DFT results

Calculations on AgAsBa<sub>2</sub> (Fm-3m) (on the lattice of Sr2AgAs) with hybrid DFT (HSE06) yield a calculated band gap of 0.44 eV. Calculations on Bi<sub>4</sub>Mg<sub>5</sub>Sr (P-3m1) with DFT-PBEsol yield a lowest optical phonon at the zone centre (negative if imaginary) of 34.97 cm⁻¹, a mean lattice thermal conductivity at 300 K of 1.436 W/(m K), a lattice thermal conductivity across the c axis at 300 K of 1.329 W/(m K), a lattice thermal conductivity along the c axis at 300 K of 1.649 W/(m K) and a mean lattice thermal conductivity at 300 K with a single isotope of each element of 1.440 W/(m K). With hybrid DFT (HSE06), we obtain for NiAu3Al8 (Pm-3m) (remark: doubtful; without LO-TO splitting) a highest zone-center phonon of 319 cm⁻¹. With DFT (r2SCAN), we obtain for Au<sub>2</sub>BaP<sub>2</sub>Sr (Imm2) a formation energy of -1.04 eV per atom. Calculations on 2H-tantalum disulfide (-3% biaxial strain in the (0001) plane) with r2SCAN+D3(BJ) yield a lowest optical phonon at the zone centre (negative if imaginary) of 26.39 cm⁻¹. With DFT (LDA), we obtain for AsB<sub>5</sub>P<sub>3</sub>Sb (R3m) (remark: doubtful: it includes the strain energy of another functional's geometry) a formation energy of -0.09 eV per atom. With optB88-vdW, we obtain for CsCl-type InLa (Pm-3m) a density of states within about 0.2 eV of the Fermi level of 0.618 states/eV per atom and a mean Fermi velocity of 3.390 10⁵ m/s. Calculations on Hf<sub>2</sub>IrMn (I4/mmm) with PBEsol+DMFT yield a calculated band gap of 0.00 eV. With mBEEF, we obtain for CsPbTlCl6 (P312) an electron effective mass of 1.83 electron masses. Calculations on CoRhTa (C2/m) with DFT (r2SCAN) yield a volume of 13.8 Å³ per atom. Calculations on Ca5Te3SSe (Cm) with DFT-PBEsol yield a bulk modulus of 45 GPa. With DFT-PBEsol, we obtain for LiNaSe (P4/nmm) a static dielectric constant of 10.1.